{"formula": "bare TiN(100)", "case": "Cl atom (bonded to Si, and to Ti of the surface; Cl-Si 2.17 Å, Cl-surface Ti 2.71 Å) of intact adsorbed SiMeCl3, coverage 0.86 per nm²", "xc": "r2SCAN on r2SCAN+rVV10 geometries", "remark": "at best metastable, as a reacted form is lower", "ground-state Bader charge of Cl [e]": -0.75, "Bader charge on Cl in the core-hole state, including the charge of the hole [e]": -0.11, "Bader electrons gained by the adsorbate upon core-hole creation (overestimates the charge transfer)": 0.62}
{"formula": "clean Cu2O(111)", "case": "Cl atom (in Cl4Si2; bonded to Si; one of 3 alike) of reacted Si2Cl6 (split into Cl4Si2 (on Cu and O) and 2 × Cl (on Cu)), at a coverage of 0.81/nm²", "xc": "r2SCAN on r2SCAN+rVV10 geometries", "remark": "another termination may be more stable; the surface is metastable, as it has a lower form; other products may be lower", "ground-state Bader charge of Cl [e]": -0.73, "Bader charge on Cl in the core-hole state, including the charge of the hole [e]": 0.01, "Bader electrons gained by the adsorbate upon core-hole creation (overestimates the charge transfer)": 0.25, "spread of the Cl 2p3/2 initial-state shifts across like atoms (highest minus lowest) [eV]": 0.29}
{"formula": "hydroxylated α-Al2O3(0001), with 15.3 bridging OH per nm²", "case": "Cl atom (in ClHSi; bonded to Si; accepting an H bond from O) of the adsorbed product of the step O-H* + O-SiHCl2* → (O)2SiHCl* + HCl (earlier: SiHCl3 binds at O-H and loses Cl as HCl), coverage 0.73 per nm²", "xc": "r2SCAN on r2SCAN+rVV10 geometries", "remark": "the product may have lower forms", "ground-state Bader charge of Cl [e]": -0.79, "Bader charge on Cl in the core-hole state, including the charge of the hole [e]": 0.01, "Bader electrons gained by the adsorbate upon core-hole creation (overestimates the charge transfer)": 0.18}
{"formula": "Si(100)-(2×1):Cl with Cl–Si–Si–Cl dimers", "case": "surface Cl atom (with no bond; accepting an H bond from O; 1.0 Å below the adsorbate-free surface's top heavy atom) beside reacted BuPO3H2 (bonded to the surface, from which Cl came loose), at a coverage of 0.42/nm²", "xc": "r2SCAN on r2SCAN+rVV10 geometries", "remark": "other products may be lower", "ground-state Bader charge of Cl [e]": -0.71, "Bader charge on Cl in the core-hole state, including the charge of the hole [e]": -0.05}
{"formula": "MoP", "sg": "P-6m2", "case": "Cl trapped at a vacancy of Mo, Cl next to 2 Mo and 6 P", "xc": "r²SCAN", "Bader charge on Cl [e]": -0.55, "V_Bader(Cl) [Å^3]": 14.6}
{"formula": "amorphous HfO2 with 6.7 OH per nm²", "case": "Cl atom (bonded to Si; one of 2 alike) of intact adsorbed SiCl2, coverage 0.84 per nm²", "xc": "r2SCAN on r2SCAN+rVV10 geometries", "remark": "one small patch, and a learned potential made the glass; a bond of the surface opens", "ground-state Bader charge of Cl [e]": -0.78, "Bader charge on Cl in the core-hole state, including the charge of the hole [e]": -0.01, "Bader electrons gained by the adsorbate upon core-hole creation (overestimates the charge transfer)": 0.18, "spread of the Cl 2p3/2 initial-state shifts across like atoms (highest minus lowest) [eV]": 0.19}
{"formula": "α-quartz SiO2(10-10) with 7.6 vicinal silanols per nm²", "case": "Cl atom (bonded to Al; accepting an H bond from O) of intact adsorbed AlMe2Cl, coverage 0.76 per nm²", "xc": "r2SCAN on r2SCAN+rVV10 geometries", "ground-state Bader charge of Cl [e]": -0.81, "Bader charge on Cl in the core-hole state, including the charge of the hole [e]": 0.01, "Bader electrons gained by the adsorbate upon core-hole creation (overestimates the charge transfer)": 0.09}